Calculations on TaW3 in Pm-3n (+2% biaxial strain in the (110) plane) with EAM (force field) yield an energy relative to the unstrained structure of 19.08 meV/atom and an average in-plane normal stress (+ tensile, − compressive) of 8.988 GPa.

With PBE0, we obtain for mercury(II) fluoride (HgF2) in P42/mnm a theoretical band gap of 3.72 eV.